compound & system & functional & remark & result \\
\hline
otherwise H-saturated Si(110) & reaction GeH4(g) → GeH3* + H* (dissociative adsorption) at two bonded surface atoms (bare Si and bare Si), 1.25 nm² cell & transition-state theory on HSE06-D3(BJ)//r2SCAN+rVV10 with a ωB97M-V cluster correction & r2SCAN+rVV10 missed its lab check on barriers & log10 of the rate of crossing the barrier in s⁻¹ (from the gas at 1 Torr, per free site, 400 °C) 1.3; log10 of the rate of crossing the barrier in s⁻¹ (from the gas at 1 Torr, per free site, 600 °C) 1.7; log10 of the rate of crossing the barrier in s⁻¹ (from the gas at 1 Torr, per free site, 800 °C) 2.0; log10 of the rate of crossing the barrier in s⁻¹ (from the gas at 1 Torr, per free site, 1000 °C) 2.2; log10 of the rate constant of crossing the barrier in s⁻¹ (from the adsorbed state, 400 °C) 8.2; log10 of the rate constant of crossing the barrier in s⁻¹ (from the adsorbed state, 600 °C) 9.1 \\
step-and-terrace 4H-SiC(0001) surface, H-covered, with a step height of one bilayer & reaction NH2(g) + H* → NH3(g) (abstraction by a radical) at a surface C atom at a step's edge, 2.62 nm² cell & transition-state theory on ωB97M-V//r2SCAN+rVV10 & r2SCAN+rVV10 missed its lab check on barriers & log10 of the rate of crossing the barrier in s⁻¹ (from the gas at 1 Torr, per free site, 1100 °C) 2.6; log10 of the rate of crossing the barrier in s⁻¹ (from the gas at 1 Torr, per free site, 1350 °C) 2.9; log10 of the rate of crossing the barrier in s⁻¹ (from the gas at 1 Torr, per free site, 1600 °C) 3.1 \\
Si₀.₅Ge₀.₅(100)-2×1 capped with one H per dimer atom & etch step (*Ge)2(*SiH)GeH + HCl(g) → (*Ge)2(*SiH)GeCl + H2(g) (HCl replacing H), 1.22 nm² cell & transition-state theory on ωB97M-V//r2SCAN+rVV10 with a CCSD(T) cluster correction & r2SCAN+rVV10 missed its lab check on barriers; one random arrangement of the alloy & log10 of the rate of crossing the barrier in s⁻¹ (from the gas at 1 Torr, per free site, 25 °C) -17.3; log10 of the rate of crossing the barrier in s⁻¹ (from the gas at 1 Torr, per free site, 250 °C) -8.3; log10 of the rate of crossing the barrier in s⁻¹ (from the gas at 1 Torr, per free site, 600 °C) -3.4; log10 of the rate constant of crossing the barrier in s⁻¹ (from the adsorbed state, 25 °C) -11.3; log10 of the rate constant of crossing the barrier in s⁻¹ (from the adsorbed state, 250 °C) -1.1 \\
α-cristobalite SiO₂(101) with 4.9 ≡Si-OH per nm² (one OH per surface Si bearing it) & etch step (*O)SiF3 + H2O(g) → *OH + SiF3(OH)(g) (H2O breaking the last Si-O back bond; once the site has reacted with 2 HF), 1.63 nm² cell & transition-state theory on HSE06-D3(BJ)//r2SCAN+rVV10 & r2SCAN+rVV10 missed its lab check on barriers & log10 of the rate of crossing the barrier in s⁻¹ (from the gas at 1 Torr, per free site, 25 °C) -10.4; log10 of the rate of crossing the barrier in s⁻¹ (from the gas at 1 Torr, per free site, 250 °C) -5.2; log10 of the rate of crossing the barrier in s⁻¹ (from the gas at 1 Torr, per free site, 600 °C) -2.4; log10 of the rate constant of crossing the barrier in s⁻¹ (from the adsorbed state, 25 °C) -8.5; log10 of the rate constant of crossing the barrier in s⁻¹ (from the adsorbed state, 250 °C) 0.5; log10 of the rate constant of crossing the barrier in s⁻¹ (from the adsorbed state, 600 °C) 5.3 \\
β-Si₃N₄(0001) slab with 6.0 NH₂ and 6.0 NH surface sites per nm² & reaction N-SiH3* + NH2 → N-SiH2* + NH3 (hydrogen abstraction by a radical; following N-H* + SiH3(NiPr2) → N-SiH3* + HNiPr2; the grafted Si is bonded to one NH of the surface), 1.50 nm² cell & transition-state theory on RPBE//r2SCAN+rVV10 & not checked against measurements & log10 of the rate of crossing the barrier in s⁻¹ (from the gas at 1 Torr, per free site, 100 °C) 2.4; log10 of the rate of crossing the barrier in s⁻¹ (from the gas at 1 Torr, per free site, 200 °C) 2.6; log10 of the rate of crossing the barrier in s⁻¹ (from the gas at 1 Torr, per free site, 300 °C) 2.7; log10 of the rate of crossing the barrier in s⁻¹ (from the gas at 1 Torr, per free site, 400 °C) 2.9 \\
Ge(100)-2×1 with the dangling bond of every dimer atom saturated by one H & etch step (*Ge)2(*GeH)GeH + CF2(g) → (*Ge)2GeH-CF2-*GeH (CF2 inserting into the Ge-Ge dimer bond), 1.28 nm² cell & transition-state theory on RPBE//r2SCAN+rVV10 & r2SCAN+rVV10 missed its lab check on barriers & log10 of the rate of crossing the barrier in s⁻¹ (from the gas at 1 Torr, per free site, 25 °C) -13.9; log10 of the rate of crossing the barrier in s⁻¹ (from the gas at 1 Torr, per free site, 250 °C) -7.3; log10 of the rate of crossing the barrier in s⁻¹ (from the gas at 1 Torr, per free site, 600 °C) -3.7 \\
pristine anatase TiO₂(101) & etch step *Ti + *OH + HF(g) → *Ti-F + H2O(g) (HF turning OH into H2O; once the site has reacted with 1 HF), 1.16 nm² cell & transition-state theory on HSE06-D3(BJ)//r2SCAN+rVV10 & not checked against measurements; the barrier may be largely the molecule's release from another site; the products lie above the transition state & log10 of the rate of crossing the barrier in s⁻¹ (from the gas at 1 Torr, per free site, 600 °C) 4.2; log10 of the rate constant of crossing the barrier in s⁻¹ (from the adsorbed state, 25 °C) 7.0; log10 of the rate constant of crossing the barrier in s⁻¹ (from the adsorbed state, 250 °C) 9.6; log10 of the rate constant of crossing the barrier in s⁻¹ (from the adsorbed state, 600 °C) 11.0 \\
beta-ZrF₄ (1̄11) & ligand transfer F* + SiCl4 → Cl* + SiFCl3, which hands Cl to a top Zr atom (originally bonded to 6 F), 1.80 nm² cell & transition-state theory on RPBE//r2SCAN+rVV10 & r2SCAN+rVV10 missed its lab check on barriers & log10 of the rate of crossing the barrier in s⁻¹ (from the gas at 1 Torr, per free site, 150 °C) -17.0; log10 of the rate of crossing the barrier in s⁻¹ (from the gas at 1 Torr, per free site, 250 °C) -13.6; log10 of the rate of crossing the barrier in s⁻¹ (from the gas at 1 Torr, per free site, 350 °C) -11.3 \\